DFT results

interstitial F at the coincidence interface of tetragonal MoSi2(110) with O-terminated α-quartz SiO2(0001) (one solute atom per 1.59 nm², matched at 9:7 surface cells, rotated by 19°, SiO2 strained by 4.4% and 4%) was studied in r²SCAN (remark: not checked against measurements; an idealized interface, with no sites tried inside the SiO2; the partner has distorted), where its segregation energy from an interstitial site in bulk MoSi2 (negative if bound) (most stable site) equals -6.72 eV.